First-principles data

## two-atom system of uncharged O and Ar in free space, lowest electronic state found, head-on collision, by centre-of-mass energy
scalar-relativistic CCSD(T) results
remark: not checked against measurements
apsis of the collision at 1 eV: 2.022 Å
apsis of the collision at 3 eV: 1.430 Å
apsis of the collision at 10 eV: 1.157 Å
apsis of the collision at 30 eV: 0.958 Å
apsis of the collision at 100 eV: 0.748 Å
apsis of the collision at 300 eV: 0.555 Å